Calculated properties

Formula; Symmetry; System; Method; Result
C3H3N7S3; P-1, triclinic; -; PBEsol+D3; calculated energy band gap 0.90 eV
RuZr4; R-3m, rhombohedral; lattice fixed to that of Ti4Ru; r2SCAN; "average nearest-neighbor distance 2.654 Å; avg. 1NN shell distance (Zr site) 2.866 Å"
C12H14Cl2N2O8; P-1, triclinic; -; HSE06+D3; longest H–X distance (X = first-shell neighbor) 1.087 Å
BaSr2MgBi2O; I4mm; -; PBEsol; enthalpy of formation -1.29 eV/atom
HfTi3O; Pm-3m, cubic; -; PBEsol; B0 156 GPa
WV2S2Se4; P3m1; +1.5% shear strain between [11-20] and [1-100]; rev-vdW-DF2; net magnetic moment μ 0.19 μ_B/atom
AlSF; Amm2, orthorhombic; -; rev-vdW-DF2; volume 19.0 Å3/atom
Nb7BaO9; P4/mmm, tetragonal; -; PBEsol; DOS near EF (about ±0.4 eV) 0.280 states/eV per atom